{"formula": "hydrogen-terminated Ge(001)-2×1 surface", "case": "reaction BCl3(g) + H* → BCl2* + HCl(g) (exchange with a surface group; the two bonds swap partners) at a surface Sn atom next to Ge, slab model with a 2.56 nm² lateral cell", "xc": "r²SCAN+rVV10", "d_B-Sn (new bond, final state) [Å]": 2.25}